DFT results

Formula, Symmetry, System, Method, Remark, Result
Nb7B6S, P-1, far pair, r²SCAN+SOC, -, "near-Fermi-level density of states (DOS, window half-width ≈ 0.4 eV) 0.363 states/eV per atom"
Au₇Al₃, "P6₃mc, #186", "mercury-on-aluminum substitution, 1 in 12", DFT-LDA, -, "near-Fermi-level density of states (DOS, window half-width ≈ 0.4 eV) 0.280 states/eV per atom"
Ti2Au, I4/mmm, "neutral Au vacancy, 27-atom cell", r²SCAN+SOC, -, "near-Fermi-level density of states (DOS, window half-width ≈ 0.4 eV) 0.696 states/eV per atom"
BaPdCu₅P₂, "P4/mmm, #123", "oxygen-on-phosphorus substitution, 1 in 8", DFT (PBEsol), -, "near-Fermi-level density of states (DOS, window half-width ≈ 0.4 eV) 0.402 states/eV per atom"
EuAgCuGe₂, "F222, #22", -, DFT (PBEsol), -, "near-Fermi-level density of states (DOS, window half-width ≈ 0.4 eV) 1.568 states/eV per atom; spin polarization P close to the Fermi level 81.30 %; polycrystalline shear modulus in the Voigt-Reuss-Hill approximation 44.44 GPa; Young's modulus (Voigt–Reuss–Hill average) 113.9 GPa; largest single-site spin moment (m_max) 6.705 Bohr magnetons; Poisson's ratio from the Hill-averaged bulk and shear moduli 0.281"
SrAu2Zn2, Cmme, "Ag substituting for Zn (4-fold site), 1 in 12", r2SCAN meta-GGA, -, "near-Fermi-level density of states (DOS, window half-width ≈ 0.4 eV) 0.395 states/eV per atom"
Hf3S3Se2Te, P3m1, -, r²SCAN+D3(BJ), doubtful, "near-Fermi-level density of states (DOS, window half-width ≈ 0.4 eV) 0.153 states/eV per atom"
Ru₂B₃, "P6₃/mmc, #194", "gallium-on-ruthenium substitution, 25% Ga", DFT-LDA, -, "near-Fermi-level density of states (DOS, window half-width ≈ 0.4 eV) 0.443 states/eV per atom"
ordered In₀.₂₅Al₀.₇₅BAs₂, "Cm, #8", -, DFT (PBEsol), doubtful: it relaxed to a cell whose proportions differ from the given one's by over 8%, "near-Fermi-level density of states (DOS, window half-width ≈ 0.4 eV) 0.109 states/eV per atom"
Zr₂CuAs₄, "P4̄m2, #115", "neutral arsenic-on-zirconium antisite, 28-atom cell", optB88-vdW, -, "near-Fermi-level density of states (DOS, window half-width ≈ 0.4 eV) 0.280 states/eV per atom"
Ba₄AgZn₃, "Pmm2, #25", "neutral barium monovacancy (next to 7 Zn), 32-atom cell", DFT (PBEsol), doubtful: it relaxed to a cell whose proportions differ from the given one's by over 8%, "near-Fermi-level density of states (DOS, window half-width ≈ 0.4 eV) 0.915 states/eV per atom"
Cr₃C₂, "R3̄c, #167", -, DFT (PBEsol), -, "near-Fermi-level density of states (DOS, window half-width ≈ 0.4 eV) 1.043 states/eV per atom"
Co2ZrSi2, I4/mmm, "W substituting for Zr, 1 in 5", r2SCAN meta-GGA, -, "near-Fermi-level density of states (DOS, window half-width ≈ 0.4 eV) 0.502 states/eV per atom"
NiAs-type TiS, -, "scandium-on-titanium substitution, 1 in 18", DFT (PBEsol), -, "near-Fermi-level density of states (DOS, window half-width ≈ 0.4 eV) 0.572 states/eV per atom"
Zr₆ZnN, "P1̄, #2", -, DFT (PBEsol), -, "near-Fermi-level density of states (DOS, window half-width ≈ 0.4 eV) 0.860 states/eV per atom"
NbMoS₃Se, "P1, #1", "chlorine-on-selenium substitution, 1 in 6", r2SCAN meta-GGA, -, "near-Fermi-level density of states (DOS, window half-width ≈ 0.4 eV) 0.451 states/eV per atom"